Within HSE, Co2(PO4)(OH) (Pnnm) is found to have a max abs(m) in Co atomic spheres of 2.61 Bohr magnetons.

Within r²SCAN, α-Hf2O(PO4)2 is found to have a dE_g/dP of 26.1 meV/GPa, a computed band-gap deformation potential dE_g/d ln V of -1.84 eV, a computed rate of change of the minimum vertical gap with the natural logarithm of volume of -0.83 eV and a bulk modulus of 70.5 GPa.

As1 Rb1 S3 (P2_1, no. 4) was studied in r2SCAN with spin–orbit coupling, where its electronic band gap at the r2SCAN+SOC level equals 2.10 eV.

Within r2SCAN+rVV10 shifted to the HSE06 gap, C14H14Cl2CuN2 (P-1, no. 2) is found to have a refractive index (589 nm, 8° from c) of 1.63, an index of refraction at 589 nm along a principal axis tilted 5° from a of 1.99 and a n(589 nm, E nearly ⊥ ac) of 2.36.

Within r2SCAN+rVV10, ordered TaSe1.5S0.5 (P-6m2, no. 187) is found to have an elastic constant C11 of 176 GPa, an elastic constant C12 of 53.4 GPa, an elastic constant C13 of 8.5 GPa, an elastic constant C33 of 51.3 GPa and an elastic constant C44 of 10.0 GPa.

Within r²SCAN, P1 Sc2 Tl1 (R-3m, no. 166) is found to have a number of electrons in occupied 3p states per P atom of 4.0 and a centre of gravity of the occupied P 3p states with respect to the Fermi energy of -3.30 eV.

Within r²SCAN, Ir1 O6 Rh1 Sr2 (C2/m, no. 12) is found to have a ΔH_f of -1.9 eV atom⁻¹.

BaAgTeSe3 (P21/m) was studied in r2SCAN+rVV10, where its density of states at the Fermi level with spin-orbit coupling equals 0.21 per eV per atom.

V6RuIr (Amm2) was studied in r²SCAN, where its ΔH_f equals -0.4 eV atom⁻¹.

Np1 Pb2 Se6 Tl3 (C2/m, no. 12) was studied in r2SCAN+rVV10, where its ⟨q_Bader⟩(Tl) equals 0.56 e, its ⟨q_Bader⟩(Pb) equals 0.96 e, its ⟨q_Bader⟩(Np) equals 1.84 e and its ⟨q_Bader⟩(Se) equals -0.90 e.

Within r²SCAN, Au1 Ti1 Zn2 (F-43m, no. 216) is found to have a ⟨q_Bader⟩(Ti) of 1.41 e, a ⟨q_Bader⟩(Au) of -1.39 e and a ⟨q_Bader⟩(Zn) of -0.01 e.

Gd1 Ni1 O2 (C2/m, no. 12) was studied in r2SCAN+U, where its G-modulus equals 24.7 GPa, its Young's modulus of elasticity equals 69.2 GPa, its transverse contraction ratio equals 0.40, its density equals 6.41 g/cm3, its bulk modulus equals 115 GPa and its universal elastic anisotropy (A_U) equals 12.

Mn2 Si1 (Pnma, no. 62) was studied in r²SCAN, where its Mn 3d projected DOS at the Fermi level (states/eV per Mn atom) equals 0.55 and its Si 3p projected DOS at the Fermi level (states/eV per Si atom) equals 0.10.

Within r²SCAN, Eu1 Gd1 H4 (P4/mmm, no. 123) is found to have a nearest-neighbour Gd–H distance of 2.30 angstrom and a nearest-neighbour Eu–H distance of 2.41 angstrom.

Within r²SCAN, Au1 Ga1 Pd3 (P-1, no. 2) is found to have a ⟨q_Bader⟩(Pd) of -0.16 e, a ⟨q_Bader⟩(Au) of -0.25 e and a ⟨q_Bader⟩(Ga) of 0.73 e.

Within r²SCAN, L12 FeNi3 (Pm-3m, no. 221) is found to have a plasma energy of 6.97 eV, a root-mean-square Fermi velocity of 5.80 ×10⁵ m/s, a product of electrical resistivity ρ and carrier mean free path λ of 8.19 ×10⁻¹⁶ Ω m² and a charge-current spin polarization P_j of 72 %.